Simulation summary

Crystal  Space group  Theory  θD from elastic constants [K]
HfGaAlMgO₆  No. 146  MACE-MPA-0 (machine-learned potential)  542.6
CoNi3Pt4  P1  SevenNet-l3i5 (machine-learned potential)  296.2
NbRhAl2  Cmmm  DFT (PBEsol)  480.7
Au₄TiHf₃  No. 42  MACE-MPA-0 (machine-learned potential)  155.2
RuTi₃  No. 225  DFT (PBEsol)  347.1
Pb₂La₅O₁₂  No. 12  DFT (PBEsol)  328.0
LuLaO₃  No. 12  MACE-MPA-0 (machine-learned potential)  280.7
Cu₂AgNi  No. 139  DFT (PBEsol)  335.8